First-principles data

At the vdW-DF-cx level, Pb4CdSeTe4 (I4/mmm) (remark: doubtful: it includes the strain energy of another functional's geometry) shows an energy of formation of -0.35 eV/atom.